According to HSE06, a Cr substitutional on Mn (Cr_Mn) in defect chalcopyrite Ga2MnSe4 (1 in 5) has a substitution energy E_sub of 0.89 eV.

At the BEEF-vdW level, Ta substituting for Zr (16-fold site) in ZrCuAl2 (C2/m) (1 in 9) (remark: doubtful: it includes the strain energy of another functional's geometry) shows a substitution energy E_sub of 0.84 eV.